We ran DFT-PBEsol on a thin (11$\bar{2}$0)-oriented layer of Ta$_{4}$SnC$_{2}$P (ca. 8 Å thick, in the ordered crystal's own setting, outermost Sn sites occupied by Ge) and found that its work function Φ is 4.2 eV. We ran DFT-PBEsol on CaIrInGa$_{2}$Al (001) in Pmma (7.1 Å thin film) and found that its work function Φ is 3.3 eV. We ran TM on Ir$_{2}$Si (100) in Pnma (13.1 Å thin film) and found that its work function Φ is 4.9 eV. When LaYPdCu (110) in F$\bar{4}$3m (5.0 Å thin film) is calculated with hybrid DFT (HSE06), the work function Φ is 2.6 eV. We ran DFT-PBEsol on Nb$_{2}$NiAs (010) in P2$_{1}$/m (3.6 Å thin film) and found that its work function Φ is 4.2 eV. We ran DFT (LDA) on CaTcF$_{6}$ (001) in Fm$\bar{3}$m (8.3 Å thin film) and found that its work function Φ is 5.6 eV. We ran DFT (r2SCAN) on Cr$_{3}$Ru (110) in P4/mmm (4.0 Å thin film) (remark: doubtful) and found that its work function Φ is 4.6 eV. When the (100) surface of LaRu2Si2N in I4/mmm (8.1 Å film) is calculated with r²SCAN+SOC, the work function Φ is 4.3 eV. When ZrAsS (100) in Immm (8.9 Å thin film) is calculated with r²SCAN+SOC, the work function Φ is 4.2 eV. We ran DFT-PBEsol on Y$_{2}$Ni$_{2}$Sn (010) in Immm (11.1 Å thin film) and found that its work function Φ is 3.9 eV. We ran WC on Bi-site Pb (Pb$_{\mathrm{Bi}}$) in a sheet of AlBiSe (site fraction 1/12) and found that its work function Φ is 3.9 eV. We ran SG4 on ScZr$_{5}$Ru$_{4}$ (110) in P4/mmm (9.2 Å thin film) and found that its work function Φ is 3.9 eV. We ran hybrid DFT (HSE06) on a (110) film of ScHfZn2 (about 9 Å thick, with Zr for the outermost Hf) and found that its work function Φ is 3.9 eV. When monoclinic RhBi$_{2}$ (010) (10.2 Å thin film) is calculated with hybrid DFT (HSE06), the work function Φ is 4.3 eV. When SrTiSb$_{2}$ (11$\bar{2}$0) in R$\bar{3}$m (8.2 Å thin film) is calculated with DFT-PBEsol, the work function Φ is 3.7 eV. We ran hybrid DFT (HSE06) on Y$_{2}$TeS (11$\bar{2}$0) in P6$_{3}$/mmc (8.0 Å thin film) and found that its work function Φ is 2.9 eV. We ran hybrid DFT (HSE06) on the (001) surface of BaMg2Au in Cmcm (16.8 Å film) and found that its work function Φ is 3.2 eV. When Bi$_{2}$SbTe (10$\bar{1}$0) in R$\bar{3}$m (4.0 Å thin film) is calculated with DFT (r2SCAN), the work function Φ is 4.7 eV. We ran vdW-DF-cx on Zr$_{2}$SbP (11$\bar{2}$0) in P6$_{3}$/mmc (9.5 Å thin film) (remark: doubtful) and found that its work function Φ is 3.9 eV. When Zr$_{2}$RhAu$_{6}$ (001) in C2/m (12.5 Å thin film) is calculated with TASK, the work function Φ is 4.4 eV. When a (111) film of Hf2Co6B (about 9 Å thick (on the ordered crystal's own axes), with Fe for the outermost Co) is calculated with hybrid DFT (HSE06) (remark: doubtful), the work function Φ is 4.5 eV. When MoFe$_{4}$ (110) in I4/m (18.0 Å thin film) is calculated with DFT (r2SCAN) (remark: doubtful), the work function Φ is 3.9 eV. When TiMo$_{4}$ (0001) in R$\bar{3}$m (9.1 Å thin film) is calculated with hybrid DFT (HSE06), the work function Φ is 4.0 eV. We ran hybrid DFT (HSE06) on a thin (001)-oriented layer of Ni$_{2}$Al$_{5}$ (~10 Å thick, outermost Al replaced by Ti) and found that its work function Φ is 3.8 eV. We ran DFT (LDA) on NaPoSe$_{2}$ (101) in I4$_{1}$/amd (10.7 Å thin film) and found that its work function Φ is 4.0 eV. We ran DFT (r2SCAN) on a (101) film of YAuBi2 (about 8 Å thick ({112} on the underlying tetragonal axes), with P for the outermost Bi) and found that its work function Φ is 4.2 eV. We ran MS0 on α-YC$_{2}$ (001) (15.4 Å thin film) and found that its work function Φ is 4.1 eV. We ran DFT (LDA) on Y$_{2}$SiSe (11$\bar{2}$0) in R$\bar{3}$m (6.1 Å thin film) and found that its work function Φ is 3.4 eV. We ran DFT-PBEsol on Zr$_{2}$TiAl$_{3}$ (10$\bar{1}$0) in P6$_{3}$/mmc (4.7 Å thin film) and found that its work function Φ is 3.9 eV. We ran optB86b-vdW on TiBi$_{2}$ (101) in I4/mcm (4.5 Å thin film) and found that its work function Φ is 4.3 eV. We ran DFT (r2SCAN) on α-Hf (0001) (7.5 Å thin film) and found that its work function Φ is 4.3 eV. When Hf (P63/mmc) is measured, the work function is 3.65 eV (value at 0 K, vacuum thermionic emission). We ran r²SCAN+D3(BJ)-ATM on the (10-11) surface of AlB2 in P6/mmm (6.1 Å film) and found that its work function Φ is 4.6 eV.